According to hybrid DFT (HSE06), Cd4Hg4TeS7 in P1 has a mean distance from Te to its 4 nearest neighbours of 2.774 Å.

At the DFT (r2SCAN) level, Be4Hg2Zn2Te5Se3 in Cm shows a mean distance from Te to its 4 nearest neighbours of 2.575 Å and a mean distance from Se to its 4 nearest neighbours of 2.485 Å.

According to hybrid DFT (HSE06), Rb2Cu2Mn2Te3S in C2 (remark: not the ground state) has a mean distance from Te to its 4 nearest neighbours of 2.740 Å and a mean distance from S to its 4 nearest neighbours of 2.452 Å.

At the DFT (r2SCAN) level, AgInTeSe in P21 shows a mean distance from Te to its 4 nearest neighbours of 2.800 Å and a mean distance from Se to its 4 nearest neighbours of 2.658 Å.

According to DFT (r2SCAN), CdHgZn6Te7Se in Cm has a mean distance from Te to its 4 nearest neighbours of 2.697 Å and a mean distance from Se to its 4 nearest neighbours of 2.544 Å.

According to hybrid DFT (HSE06), Be2Mg4TeSe2S3 in Cm has a mean distance from Te to its 4 nearest neighbours of 2.574 Å and a mean distance from S to its 4 nearest neighbours of 2.382 Å.

At the hybrid DFT (HSE06) level, Cu4Si2Te3Se3 in P1 shows a mean distance from Te to its 4 nearest neighbours of 2.561 Å.

According to HSE06+D3, Sc4Te3SeCl4 in Fmm2 has a mean distance from Te to its 4 nearest neighbours of 2.894 Å.

At the DFT (r2SCAN) level, YScCu2O2TeSe in Imm2 shows a mean distance from Te to its 4 nearest neighbours of 2.623 Å.

According to hybrid DFT (HSE06), MgCd2ZnTeS3 in Cm has a mean distance from Te to its 4 nearest neighbours of 2.706 Å and a mean distance from S to its 4 nearest neighbours of 2.506 Å.

According to DFT (r2SCAN), CuHg2AlTe3Se in Pc has a mean distance from Te to its 4 nearest neighbours of 2.725 Å and a mean distance from Se to its 4 nearest neighbours of 2.580 Å.

According to DFT (r2SCAN), CdHgZn6Te3Se5 in Cm has a mean distance from Te to its 4 nearest neighbours of 2.665 Å and a mean distance from Se to its 4 nearest neighbours of 2.538 Å.

At the DFT-PBEsol level, Ag4Hg2Ge2Te3SSe4 in P1 shows a mean distance from Te to its 4 nearest neighbours of 2.717 Å.

According to DFT-PBEsol, Hg3Te2S in C2 has a mean distance from Te to its 4 nearest neighbours of 2.918 Å and a mean distance from S to its 4 nearest neighbours of 2.757 Å.

According to DFT (r2SCAN), Cd4FeOTe3Se in P1 has a mean distance from Te to its 4 nearest neighbours of 2.788 Å.

According to hybrid DFT (HSE06), Cu2HgSiTeS3 in Cm has a mean distance from Te to its 4 nearest neighbours of 2.600 Å and a mean distance from S to its 4 nearest neighbours of 2.369 Å.

According to DFT-PBEsol, Cd6Zn4Se2Te5S3 in Pm has a mean distance from Te to its 4 nearest neighbours of 2.711 Å and a mean distance from S to its 4 nearest neighbours of 2.471 Å.

At the hybrid DFT (HSE06) level, Ir2As2TeSe in P21 shows a mean distance from Te to its 4 nearest neighbours of 2.578 Å and a mean distance from Se to its 4 nearest neighbours of 2.532 Å.

At the hybrid DFT (HSE06) level, ordered CdTe0.75Se0.25 in Cm shows a mean distance from Te to its 4 nearest neighbours of 2.829 Å.

At the DFT-PBEsol level, Bi4P4TeS3 in Pm shows a mean distance from Te to its 4 nearest neighbours of 3.071 Å and a mean distance from S to its 4 nearest neighbours of 2.840 Å.

According to DFT (r2SCAN), Cd4ZnSTe2Se2 in C2 has a mean distance from Te to its 4 nearest neighbours of 2.764 Å and a mean distance from Se to its 4 nearest neighbours of 2.627 Å.

According to hybrid DFT (HSE06), ordered Sc2Te0.5Se2.5 in C2 has a mean distance from Te to its 4 nearest neighbours of 2.867 Å and a mean distance from Se to its 4 nearest neighbours of 2.720 Å.

According to hybrid DFT (HSE06), Cu4Al4S4Te3Se in Pm has a mean distance from Te to its 4 nearest neighbours of 2.611 Å and a mean distance from Se to its 4 nearest neighbours of 2.370 Å.

According to DFT (r2SCAN), Hg8Zn4Se6Te3S3 in Cm has a mean distance from Te to its 4 nearest neighbours of 2.771 Å and a mean distance from S to its 4 nearest neighbours of 2.554 Å.

At the DFT-PBEsol level, CdHgZn2Te3Se in Pm shows a mean distance from Te to its 4 nearest neighbours of 2.708 Å and a mean distance from Se to its 4 nearest neighbours of 2.603 Å.

According to DFT-PBEsol, Rb2Na2Cd2Te3Se in Pm has a mean distance from Te to its 4 nearest neighbours of 2.974 Å and a mean distance from Se to its 4 nearest neighbours of 2.790 Å.

According to DFT (r2SCAN), Zr2Ti2As4Te3Se in C2 has a mean distance from Te to its 4 nearest neighbours of 2.896 Å and a mean distance from Se to its 4 nearest neighbours of 2.840 Å.